DFT results

Crystal  Symmetry  Method  Result
AlCoCsO4  Pna2_1  r2SCAN  maximum magnetic moment on an individual atom 2.99 μ_B; μ0M 0.00 T; energy advantage of parallel spin alignment over the best alternative arrangement -41 meV per magnetic atom
Cr2Ni2Sr4O11  C2/m  r2SCAN  maximum magnetic moment on an individual atom 1.44 μ_B; μ0M 0.00 T; energy advantage of parallel spin alignment over the best alternative arrangement -82 meV per magnetic atom
Ni2SeBr2  P-3m1  HSE06+D3  calculated lowest direct bandgap 2.83 eV; density 5.92 g/cc
SnRuTi2  F-43m  PBE  density 7.85 g/cc; formation energy with respect to competing phases 193 meV atom⁻¹; cohesive energy 5.48 eV per atom; DOS at EF 0.54 per eV per atom